DFT results

| Formula | System | Method | Remark | Result |
|---|---|---|---|---|
| borophosphosilicate glass with three B and two P to 14 Si (modelled as Si28B6P4O75) | one CH4 molecule | r2SCAN on r2SCAN+rVV10 geometries | not checked against measurements; the glass is a bond-switching model; in some cells counted from a lower form of the glass, or the gas only turns or shifts at the saddle | barrier to permeation (highest point of the easiest path through the glass, relative to the free gas, median over 5 cells) 1.55 eV; barrier to diffusion (highest point of the easiest path through the glass, relative to the lowest site, median over 5 cells) 1.50 eV |
| gaseous Mo4F20 in the saturated vapor over solid Mo4F20 | 1 formula unit per primitive cell of the C2/m molecular crystal | r2SCAN+rVV10//rev-vdW-DF2 | the same calculation in rev-vdW-DF2 missed its lab check on differences between like compounds; melting and decomposition are ignored; the crystal's vibrations may need more k-points; a very soft mode may overstate the entropy and pressure | mole fraction (at the temperature where the vapor pressure is 1 Torr) 1 |